formula & symmetry & case & functional & remark & result \\
\hline
ZrN (zirconium nitride) & Fm-3m, cubic & Mg solute, Δμi ≤ 0 and vacancy E_f ≥ 0 as the only bounds on the rich limits, no limits from other compounds & PBEsol on r2SCAN geometries & not checked against measurements & activation energy for interstitial diffusion at equilibrium under Zr-rich conditions, referenced to the most stable site 9.32 eV; activation energy for interstitial diffusion at equilibrium under N-rich conditions, referenced to the most stable site 12.30 eV \\
SiC (silicon carbide) & P63mc, hexagonal & substitutional V on the Si site at the C core of the basal 90° Shockley partial dislocation, 4H polytype, Burgers vector 1/3⟨1-100⟩, line along ⟨11-20⟩, glide plane (0001), core structure: glide set, with the single-period reconstruction, one defect per 12.3 Å of line & DFT-r2SCAN & not checked against measurements & charge transition level ε(+1/0) at the dislocation core, relative to the bulk VBM 0.90 eV; charge transition level ε(0/-1) at the dislocation core, relative to the bulk VBM 1.85 eV; ε(+1/0) − E_VBM in the bulk 0.98 eV; ε(0/-1) − E_VBM in the bulk 1.76 eV \\
(101) surface of α-cristobalite SiO2 with 4.9 Q³ silanols/nm² & - & band of the torsion of OH bonded to Si (mixed with the bend of MoH bonded to two N and O; the highest in wavenumber of 3 such; one mode per cell) at the reacting site after the step O-Mo(NMe2)3* → O-MoH(NMe2)2* + MeN=CH2 (earlier: Mo(NMe2)4 binds at O-H and loses NMe2 as HNMe2), lateral cell size 1.6 nm² & DFT-PBEsol & not checked against measurements; the product may have lower forms & IR intensity per cell with the field normal to the surface 10 km/mol \\
alpha-alumina & R-3c, rhombohedral & Zr–C defect pair (Zr_Al–C_Al), charge -1, spin 1/2, about C1 symmetry, nucleus: O with 1 C at 1.28 Å and 3 Al at 1.90 to 2.23 Å, 1.28 Å from the atom with the most spin & DFT-HSE06 & this charge is never the stable one; the sign means little, as η is near 1 & ¹⁷O quadrupolar coupling constant CQ -4.16 MHz; EFG asymmetry parameter η 0.92 \\
zinc-blende Si0.5Ge0.5 & - & Ag substitutional on Si (Ag_Si), an ordered alloy, charge -1, spin 1, about C3v symmetry, nucleus: Si with 4 Ge at 2.39 to 2.41 Å, 3.9 Å from the atom with the most spin, mean of 6 alike & DFT-HSE06 & the ground state is unsure; the isotropic part lacks core polarization & isotropic HFCC of ²⁹Si -5.83 MHz; ²⁹Si anisotropic hyperfine parameter b (with A∥ = a + 2b) -2.01 MHz \\
Al (aluminum) & Fm-3m, cubic & vacancy-assisted Ti migration, substitutional on the Al site, paired with V_Al & optB86b-vdW on r2SCAN geometries & the same calculation in r2SCAN missed its lab check on differences between solutes & intrinsic diffusion activation energy (equilibrium vacancies) 1.96 eV; activation energy of diffusion at a fixed vacancy concentration 1.44 eV \\
Si(100)-(2×1), with one Cl on each dimer atom & - & recoil ejection of SiCl from the surface, kick 25° from the outward normal at a random open azimuth to the group SiCl as a whole, which has 3 Si-Si bonds to the surface and whose Si lies 1.94 Å below the highest atom, 1.18 nm² cell at 0 K & DFT-r2SCAN & on a coarse k-mesh that may miss the band edges & theoretical slab band gap before the recoil 1.54 eV \\
layered hexagonal (held flat) AlN with Mg on 25% of the cation sites and Ge on 25% of the cation sites & - & stress-free, one quasi-random Al24Mg12Ge12N48 cell & HSE06 on r2SCAN+rVV10 geometries & not checked against measurements & valence band offset relative to the wurtzite phase (anion-aligned) 0.36 eV; lowest unoccupied level relative to that of the wurtzite phase, aligned at the anions -0.46 eV \\
amorphous GeSe2 & - & reaction Ge-Se + NH3 → Ge-NH2 + H-Se of one molecule with one Ge-Se bond, at one 2.35 Å bond picked as typical, with the attacked Ge bonded to 4 Se, and the leaving Se to 2 Ge at an angle of 107° to the bond & r2SCAN on r2SCAN+rVV10 geometries & not checked against measurements; a learned potential made the glass & relative energy ΔE of the reactant complex (free gas + empty glass = 0) 0.09 eV \\
missing O atom with H added, near the boundary of amorphous SiO2 on amorphous InGaZnO4 & - & within non-crystalline SiO2, 5.6 Å from interface no. 1 & DFT-r2SCAN & one site in one model; a lower state of another sort isn't counted; not checked against measurements & energy released on binding a free H atom, with the Fermi level at the conduction-band minimum of amorphous InGaZnO4 3.35 eV \\
decomposition of AlH(CH3)2* to Al(CH3)2* + H* on Al/Sc-terminated Al3Sc(111) preloaded with 3.0 (Cp)/nm² & - & simulation cell of 2.03 nm² in the surface plane & rev-vdW-DF2 & the surface itself rearranges; may include a further rebuilding of the surface & transition-state Al–H bond length for the bond being broken 2.22 Å; imaginary frequency of the transition state (magnitude, rigid slab) 278 cm⁻¹; q_ads(TS), net Bader charge -0.99 e; ZPE correction to the forward barrier -0.07 eV \\
amorphous In2O3 network & - & one H2 molecule & PBE0-D3(BJ) on r2SCAN+rVV10 geometries & not checked against measurements; a learned potential made the glass; for the intact gas, which may also react with the glass; in some cells a lower path may be missing, or the barrier is only a lower bound for its path & gas permeation barrier, taken as the maximum insertion energy along the easiest path through the glass with respect to the free gas (median of 5 supercells) 1.89 eV; median percolation barrier for diffusion through 5 glass cells, each measured from its deepest site 1.81 eV \\
reaction Ir(acac)(CO)2* → Ir(CH3C(O)CC(CH3)O)(CO)2* + H* on Ir(211) precovered with 5.5 H per nm² & - & 1.82 nm² cell, acac: acetylacetonate & rev-vdW-DF2 & this method missed its lab check on clean surfaces' barriers; an adsorbed state may be short-lived; the barrier may be far too high, as the path may not begin at the reactant's lowest pose & forward activation barrier from the adsorbed reactant 0.70 eV \\
H2 adsorbed on the Rh(100) surface & - & - & optB88-vdW//rev-vdW-DF2 & the same calculation in rev-vdW-DF2 missed its lab check on binding energies; some starts fell apart, so it may be short-lived & harmonic ΔG_ads at 200 °C, 10 Pa 0.60 eV; harmonic ΔG_ads at 300 °C, 10 Pa 0.73 eV; harmonic ΔG_ads at 400 °C, 10 Pa 0.85 eV \\
Co(CO)4 adsorbed on Co/Si-terminated CoSi(100) precovered with 13.7 Si per nm² & - & 1.17 nm² cell & rev-vdW-DF2 & the surface itself rearranges & net Bader charge of the adsorbate -2.28 e; work function change upon adsorption, ΔΦ 0.32 eV; top harmonic vibrational frequency of the adsorbed species 2042 cm⁻¹ \\
H/InN(0001), with the reaction site excluded from the H coverage & - & reaction Cl* → Cl(g) (desorption of a radical) at a surface In atom, H-covered to 0.75 monolayer, next to an H-covered In, 1.30 nm² periodic surface cell & r2SCAN+rVV10 & - & initial-state length of the breaking In–Cl bond 2.37 Å \\
Mg-doped polar orthorhombic (Pca2_1) Hf0.5Zr0.5O2 with Mg on 3.12% of cation sites, compensating vacancies on 1.56% and uncompensated vacancies on 1.56% of the O sites & - & zero stress, single Zr16Hf15MgO62 SQS, homogeneous polarization switching via the tetragonal phase & DFT-r2SCAN & the same calculation in r2SCAN+rVV10 missed its lab check; real films switch at far lower fields & intrinsic Ec from the steepest slope of the path (forward) 10.3 MV/cm; intrinsic coercive field for backward switching, from the steepest slope of the energy path 10.2 MV/cm \\
GaAs:Tl (F-43m, [Tl] = 1.4×10²¹ cm⁻³, 6.25% of the Ga sublattice) & - & periodic impurity array (q = 0), undoped r2SCAN latt. params., site sym. -43m & DFT-r2SCAN & not checked against measurements & average Tl nearest-neighbor distance 2.629 Å; distance of Tl from the ideal lattice position 0.00 Å; mean undoped-host bond length at the substitution site 2.454 Å \\
amorphous HfAl2O5 network & - & reaction Al-O + H2 → Al-H + H-O of one molecule with one Al-O bond, one representative bond, r = 1.79 Å, attacked atom Al (neighbors O ×4), leaving atom O (neighbors Al ×2, Hf ×2, angles to the bond 107°/109°/110°) & r2SCAN on r2SCAN+rVV10 geometries & not checked against measurements; a learned potential made the glass; other bonds change too; the search is unsure in glasses with a metal & relative energy ΔE of the reactant complex (free gas + empty glass = 0) 1.74 eV \\
gas-phase protolysis MoH2(EtCp)2 + N2H4 → MoH2(NH2NH)(EtCp) + EtCpH & - & EtCpH: 1-ethylcyclopentadiene & transition-state theory with Eckart tunneling on ωB97M-V//ωB97X-D3(BJ) & this method missed its lab check on rates & high-pressure-limit log₁₀(reaction efficiency per collision) at 100 °C -28.3; high-pressure-limit log₁₀(reaction efficiency per collision) at 200 °C -23.6; high-pressure-limit log₁₀(reaction efficiency per collision) at 300 °C -20.6; high-pressure-limit log₁₀(reaction efficiency per collision) at 400 °C -18.4 \\
monoclinic zirconia & P21/c, monoclinic & Zn substitutional on Zr (Zn_Zr), total spin moment of 1 μB in the -1 charge state and 0 μB in the -2 charge state & DFT-r2SCAN & one charge is never the lowest (negative U); such energies were too low in their lab check & Eem for electron capture at q = -1 (vertical, if radiative) 2.64 eV \\
monoclinic P21/c Hf0.25Zr0.75O2 with 6.25% cation-site Sr doping and 3.12% of O sites vacant for charge compensation & - & stress-free, Zr23Hf7Sr2O62 SQS supercell, one configuration & DFT (LDA) & - & orientationally averaged static dielectric constant, clamped cell 18.9; smallest principal component of the clamped static dielectric tensor 15.7; ε2^S (static, ε1^S ≤ ε2^S ≤ ε3^S, principal values) 20.0; largest principal low-frequency dielectric constant, clamped (fixed strain) 21.1 \\
reactant complex of the gas-phase ligand exchange Mo(CH2CHCH2)Cp(CO)2 + Al(CH3)3 → Mo(CH3)Cp(CO)2 + Al(CH2CHCH2)(CH3)2 & - & in the singlet electronic state & ωB97X-D3(BJ) & - & entropy minus the summed entropies of the isolated reactants, all at 1 bar and 298 K -161.5 J/(mol K); overall charge on the first reactant's atoms by Hirshfeld (stockholder) partitioning 0.18 e \\
fluorinated monoclinic HfO2(-111), with 18.3 F per nm² & - & one impact of a neutral 75 eV Ar atom, incident along the normal, aimed at a point 0.1 Å from the highest atom, which is F, on a line that passes 0.08 Å from F 1.8 Å above the top and 0.69 Å from Hf at the top, slab at 0 K & RPBE on r2SCAN geometries & not checked against measurements; one trajectory, not a mean & energy of the relaxed post-impact slab and all outgoing species at rest, relative to the initial slab plus the isolated projectile 5.35 eV \\
fluorinated monoclinic ZrO2(-111) surface at a F coverage of 18.0 nm⁻² & - & reaction Zr* + F* + Hacnac(g) → Zr(acnac)* + HF(g) (acnac = 4-iminopent-2-en-2-olate) at a top Zr atom (originally bonded to 6 F; already out on the surface, 6.4 Å from its lattice site), surface: rebuilt, cell area: 1.33 nm² & HSE06-D3(BJ)//r2SCAN+rVV10 & not checked against measurements; includes a rearrangement of the surface; the surface has many rebuilt forms, and lower ones may exist; the surface is metastable, as it has a lower form & energy change on ligand uptake -1.01 eV \\
Al2O3 on (0001) 4H-SiC & - & O atom (bonded to 3 Al at 1.79 to 1.80 Å; 2.0 Å from the defect's centre; 3.0 Å into the amorphous Al2O3 from the interface at the Si face (0001) of 4H-SiC) at interstitial H (charge -1; 2.9 Å into the amorphous Al2O3 from the interface at the Si face (0001) of 4H-SiC) in a stack & r2SCAN ΔSCF on HSE06 geometries & atoms' shifts narrowly missed their lab check; one small model of the interface; includes a wider rearrangement of the stack & O 1s BE shift vs. the same atom without the defect -1.66 eV \\
C & Fd-3m & interstitial C next to interstitial H, charge 0, Cs symmetry & PBEsol at r2SCAN's lattice & - & C-H bond distance at the defect site 1.029 Å \\
extra H atom at an interstitial site near the amorphous Al2O3/amorphous SiO2 interface & - & 3.6 Å from interface 1 in a-SiO2, bonded to 1 O for q = +1 and to 1 Si for q = -1 & DFT-HSE06 & one site in one model; a metastable level; its depth differs with its charge; this method missed its lab check & 0/-1 CTL referenced to the VBM of amorphous SiO2 2.83 eV; EC − Et (0/-1, a-SiO2) 4.64 eV \\
Ni(CO)4/SiH3CH3 thermal ALD of NiSi on Ni/Si-terminated NiSi(010), cell axes ordered b < a < c & - & doses: 10 Pa for 2 s then 100 Pa for 10 s, with 5 s purges & a mean-field microkinetic model on optB88-vdW//rev-vdW-DF2 (worse than guessing on published processes) & this model missed its lab check; growth from the precursor alone may be false; the model has no sink for the precursor's carbon, so any that stays limits growth; saturation is unsure, as dense layers rebuild the surface; no growth of NiSi, with solid C favoured; that may be false, as this functional puts deposition too far uphill; a gap in growth may be false, as a full layer can jam in the model & net number of Ni atoms deposited per unit area per cycle at 100 °C 0.00 atoms/nm²; net number of Si atoms deposited per unit area per cycle at 100 °C 0.026 atoms/nm²; net number of Ni atoms deposited per unit area per cycle at 200 °C 0.00 atoms/nm²; net number of Si atoms deposited per unit area per cycle at 200 °C 0.00 atoms/nm²; net number of Ni atoms deposited per unit area per cycle at 300 °C 0.014 atoms/nm²; net number of Si atoms deposited per unit area per cycle at 300 °C 0.029 atoms/nm² \\
HfO2 + 6.25 at.% Lu (cation basis), orthorhombic Pbca, antipolar, with 1.56% of O sites empty to balance the dopant charge & - & epitaxial constraint: polar phase (001), biaxial strain -2%, orientation of lowest energy for this phase, 1 SQS, Hf30Lu2O63 & HSE06 on r2SCAN+rVV10 geometries & not checked against measurements & theoretical band gap Eg (counting any defect levels) 5.07 eV \\
ZnSe:Br (F-43m, [Br] = 1.4×10²¹ cm⁻³, 6.25% of the Se sublattice) & - & periodic dopants in charge state q = 0, undoped lattice parameters from r2SCAN, w/o SOC & TASK on r2SCAN geometries & not checked against measurements & number of conduction-band electrons per donor 1 \\
chd adsorbed on Mo(110) precovered with 2.7 CH2CHCH2 per nm² & - & 1.12 nm² cell, chd: 1,3-cyclohexadiene & rev-vdW-DF2 & this method missed its lab check on clean surfaces & ΔE_ads (negative for stable adsorption) -1.79 eV; ΔE_ads relative to the clean surface (positive = weaker adsorption) 0.88 eV \\